Simulation summary

Crystal & Symmetry & System & Functional & Result \\
\hline
Al$_{3}$As$_{2}$InP$_{2}$ & Amm2 & +3.6% [100] uniaxial strain, lateral dimensions fixed & r2SCAN meta-GGA & mean distance to the nearest neighbour 2.449 Å; shortest distance from P to its first shell of neighbours 2.411 Å; longest distance from P to its first shell of neighbours 2.556 Å \\
MgCr2SnO6 & R3 & on the lattice of MnCr2SnO6 & r2SCAN meta-GGA & mean distance to the nearest neighbour 2.006 Å; mean distance from the Mg site to its 6 nearest neighbours 2.120 Å \\
Ag$_{2}$HgS$_{4}$Sn & I-42m & +1% [001] uniaxial strain, lateral dimensions fixed & r2SCAN meta-GGA & mean distance to the nearest neighbour 2.482 Å; shortest distance from Ag to its first shell of neighbours 2.557 Å; longest distance from Ag to its first shell of neighbours 2.557 Å \\
GdO$_{4}$Ta & P2/c & [010]–[100] shear strain: +4.5% & DFT (PBEsol) & mean distance to the nearest neighbour 1.980 Å; shortest distance from Gd to its first shell of neighbours 2.304 Å; longest distance from Gd to its first shell of neighbours 2.542 Å \\